First-principles data

| Compound | Symmetry | Theory | Result |
|---|---|---|---|
| Bi3SbO2Se4 | Cm | GW (G₀W₀@r2SCAN) | calculated band gap Eg 1.53 eV |
| BaCa2LaAu | P4/mmm | optB88-vdW | average DOS within approximately ±0.2 eV of the Fermi level 1.114 states/eV per atom |